Calculated properties

La3Mn4Sn4Sr (Pm); r²SCAN+DMFT at 600 K with a fixed double counting; visible light transmittance of a 10 nm metal film (DMFT) 32 %; paramagnetic gap from the DMFT optics calculation 0.0 eV; DMFT optical spectral weight below 0.5 eV relative to band theory 51 %; optical absorption coefficient α at λ = 5000 nm (DMFT) 15.9 per μm; reflectivity at 5000 nm (DMFT) 73 %; solar absorptance αs of a planar surface (DMFT) 53 %
Fe4CoGa (P4/mmm); r²SCAN+DMFT at 600 K with a fixed double counting; visible light transmittance of a 10 nm metal film (DMFT) 22 %; paramagnetic gap from the DMFT optics calculation 0.0 eV; DMFT optical spectral weight below 0.5 eV relative to band theory 79 %; optical absorption coefficient α at λ = 5000 nm (DMFT) 27.9 per μm; reflectivity at 5000 nm (DMFT) 84 %; solar absorptance αs of a planar surface (DMFT) 35 %
Li2Ba3Fe4As6 (C2/m); r²SCAN+DMFT at 600 K with no U on the anions and a fixed double counting (remark: as a metal, which may be false); visible light transmittance of a 10 nm metal film (DMFT) 45 %; paramagnetic gap from the DMFT optics calculation 0.0 eV; DMFT optical spectral weight below 0.5 eV relative to band theory 65 %; optical absorption coefficient α at λ = 5000 nm (DMFT) 13.4 per μm; reflectivity at 5000 nm (DMFT) 69 %; solar absorptance αs of a planar surface (DMFT) 60 %
AlCuFe4S8 (P-4); r²SCAN+DMFT at 600 K with no U on the anions and a fixed double counting; visible light transmittance of a 10 nm metal film (DMFT) 51 %; paramagnetic gap from the DMFT optics calculation 0.0 eV; DMFT optical spectral weight below 0.5 eV relative to band theory 89 %; optical absorption coefficient α at λ = 5000 nm (DMFT) 20.9 per μm; reflectivity at 5000 nm (DMFT) 79 %; solar absorptance αs of a planar surface (DMFT) 55 %